Calculated properties

Within PBEsol+D3(BJ), AgCuGeS2Te (space group Cm) ((010) biaxial strain, ε∥ = +3%, ε⊥ = 0) (remark: doubtful: the gap is so narrow that the bands may be crossed or inverted) is found to have a calculated band gap of 0.0 eV.